First-principles data

transition-state theory on HSE06-D3(BJ)//r²SCAN+rVV10 run on amorphous MoO3 with 4.1 OH/nm² (model of the native oxide on Mo), reaction C2H3O2* + H2O → AcOH + OH* at a full inhibitor layer of acetic acid (bound by AcOH + OH* → C2H3O2* + H2O; 4.1 per nm²), 1.46 nm² cell, gas at 10 Pa (remark: r2SCAN+rVV10 missed its lab check on layers' densities and losses; an upper limit; from a constrained structure, not a true saddle; one patch of a glass that a learned potential made; with estimated vibrations) finished: Arrhenius parameter Ea for the rate constant from the adsorbed state at 250 °C = 0.56 eV, base-10 logarithm of the unimolecular rate constant from the adsorbed state in s⁻¹ at 250 °C = 8.4, log10 of the reaction probability at 250 °C = -4.0
transition-state theory on r²SCAN+rVV10 run on bare TiN(100), reaction Mo(CO)6 → Mo(CO)5* + CO* at a full inhibitor layer of 1-hexyne (bound by BuCCH → C6H9* + ½ H2; 5.6 per nm²), less one molecule per cell,, 1.78 nm² cell, gas at 10 Pa (remark: not checked against measurements; from a constrained structure, not a true saddle; with estimated vibrations) finished: Arrhenius parameter Ea for the rate constant from the adsorbed state at 250 °C = 1.36 eV, base-10 logarithm of the Arrhenius A factor for reaction from the adsorbed precursor state in s⁻¹ at 250 °C = 10.6, base-10 logarithm of the unimolecular rate constant from the adsorbed state in s⁻¹ at 250 °C = -2.5, log10 of the reverse rate constant in s⁻¹ at 250 °C = 6.8, log10(forward TOF / s⁻¹) at 250 °C, without the back reaction = -9.8
transition-state theory on rev-vdW-DF2//r²SCAN+rVV10 run on rutile SnO2(110) bearing 4.7 on-top (terminal) OH and 4.7 bridging OH per square nanometre, reaction Mo(CO)6 → Mo(CO)5* + CO, 1.29 nm² cell, gas at 10 Pa (remark: this method missed its lab check on sticking probabilities; sensitive to the slab's thickness) finished: Arrhenius parameter Ea for the rate constant from the adsorbed state at 250 °C = 1.22 eV, base-10 logarithm of the unimolecular rate constant from the adsorbed state in s⁻¹ at 250 °C = 1.3, log10 of the reverse rate constant in s⁻¹ at 250 °C = 9.9, log10 of the reaction probability at 250 °C = -13.3
transition-state theory on rev-vdW-DF2//r²SCAN+rVV10 run on clean (0001) facet of Co, reaction CoCp(CO)2 → C7H4CoO2* + H* (by C-H scission; CoCp(CO)2 = dicarbonyl(cyclopentadienyl)cobalt), 0.84 nm² cell, gas at 10 Pa (remark: this method missed its lab check on sticking probabilities; with estimated vibrations) finished: Arrhenius parameter Ea for the rate constant from the adsorbed state at 250 °C = 0.75 eV, base-10 logarithm of the unimolecular rate constant from the adsorbed state in s⁻¹ at 250 °C = 6.0, log10 of the reaction probability at 250 °C = 0.0
transition-state theory on optB88-vdW//r²SCAN+rVV10 run on clean (100) facet of Cu, reaction Ru(tmm)(CO)3 → Ru(tmm)(CO)2* + CO* (Ru(tmm)(CO)3 = tricarbonyl(trimethylenemethane)ruthenium) at a full inhibitor layer of butanethiol (bound by BuSH → C4H9S* + ½ H2; 5.9 per nm²), less one molecule per cell,, 1.01 nm² cell, gas at 10 Pa (remark: not checked against measurements; the reference layer relaxed to a lower form; with estimated vibrations) finished: Arrhenius parameter Ea for the rate constant from the adsorbed state at 250 °C = 1.61 eV, base-10 logarithm of the unimolecular rate constant from the adsorbed state in s⁻¹ at 250 °C = -2.7, log10(forward TOF / s⁻¹) at 250 °C, without the back reaction = -12.0
transition-state theory on r²SCAN+rVV10 run on bare Ru(0001), reaction Ru(tmm)(CO)3 → Ru(tmm)(CO)2* + CO* (Ru(tmm)(CO)3 = tricarbonyl(trimethylenemethane)ruthenium) at a full inhibitor layer of CF3C2H4SH (bound by CF3C2H4SH → C3H4SF3* + ½ H2; 5.7 per nm²), 1.57 nm² cell, gas at 10 Pa (remark: not checked against measurements; from a constrained structure, not a true saddle; the inhibitors move aside, over an unknown barrier; with estimated vibrations) finished: Arrhenius parameter Ea for the rate constant from the adsorbed state at 250 °C = 5.61 eV, base-10 logarithm of the unimolecular rate constant from the adsorbed state in s⁻¹ at 250 °C = -41.6, log10 of the reaction probability at 250 °C = -57.3
transition-state theory on optB88-vdW//r²SCAN+rVV10 run on a-SiO2 (4.1 OH/nm²), reaction O-H* + GaCl3 → O-GaCl2* + HCl at a full inhibitor layer of (dimethylamino)trimethylsilane (bound by SiMe3(NMe2) + H* → SiC3H9* + C2H7N; 2.8 per nm²), less one molecule per cell,, 1.45 nm² cell, gas at 10 Pa (remark: not checked against measurements; one patch of a glass that a learned potential made; the slab has a lower form; with estimated vibrations) finished: Arrhenius parameter Ea for the rate constant from the adsorbed state at 250 °C = 0.82 eV, base-10 logarithm of the unimolecular rate constant from the adsorbed state in s⁻¹ at 250 °C = 5.2, log10 of the reverse rate constant in s⁻¹ at 250 °C = 9.2, EA (Arrhenius) for volatile product desorption at 250 °C = 0.41 eV, log10(k_des/s⁻¹) of the gaseous product at 250 °C = 11.6, log10 of the reaction probability at 250 °C = -2.3
transition-state theory on r²SCAN+rVV10 run on Si0.5Ge0.5(100) with OH on each dimer's Si and H on its Ge, on alternate sides of the row, reaction O-H* + MoO2Cl2 → O-MoO2Cl* + HCl at a full inhibitor layer of (dimethylamino)trimethylsilane (bound by SiMe3(NMe2) + H* → SiC3H9* + C2H7N; 3.3 per nm²), less one molecule per cell,, 1.22 nm² cell, gas at 10 Pa (remark: not checked against measurements; one random arrangement of the alloy; with estimated vibrations) finished: Arrhenius parameter Ea for the rate constant from the adsorbed state at 400 °C = 0.72 eV, base-10 logarithm of the Arrhenius A factor for reaction from the adsorbed precursor state in s⁻¹ at 400 °C = 13.2, base-10 logarithm of the unimolecular rate constant from the adsorbed state in s⁻¹ at 400 °C = 7.8, log10 of the reverse rate constant in s⁻¹ at 400 °C = 10.8, log10 of the reaction probability at 400 °C = -3.9